formula, space group, system, theory, remark, result
"bare α-quartz SiO2(0001), closed by siloxane bridges", -, "reaction HfCl4 → HfCl3* + Cl* (dissociative adsorption), 1.44 nm² cell", rev-vdW-DF2//r²SCAN+rVV10, not checked against measurements, "adsorption energy before reaction (negative if bound) -0.33 eV; reaction energy (from the separated reactants to the product, at the best site found) 3.12 eV"
amorphous phase of In-Ga-Zn-O with 4:2:3 cation stoichiometry, -, "Zn atom (bonded to 4 O; 3.29 Å from the defect) at an O vacancy holding two H (charge +2; as one H on metal and a hydroxyl; the missing O was bonded to 3 In and 1 Zn; nearest metals In at 2.0 Å, Zn at 2.1 Å, In at 2.3 Å, In at 2.7 Å and Ga at 3.1 Å)", HSE06 on r²SCAN geometries, such values missed their lab check; a learned potential made the glass, quadrupole coupling C_Q of ⁶⁷Zn 12.1 MHz
2H-WSe2, P63/mmc, "P on Se's site next to a vacancy of Se, 2H polytype, at the measured lattice, charge 0, C3v symmetry, atom: the defect's P, with 3 W as neighbours", r²SCAN, -, "single-atom (Einstein) wavenumber (stiffest axis, with all other atoms held) 369 cm-1; single-atom (Einstein) wavenumber (middle axis, with all other atoms held) 366 cm-1; single-atom (Einstein) wavenumber (softest axis, with all other atoms held) 365 cm-1"
gaseous Rh(iPr-amd), -, "name: (N,N'-diisopropylacetamidinato)rhodium", r²SCAN-D4//ωB97X-D3(BJ), not checked against measurements; a ground state's spin is unsure, vertical ionization energy 6.08 eV; adiabatic ionization energy 5.85 eV; adiabatic electron affinity 0.53 eV; anion vertical detachment energy 0.73 eV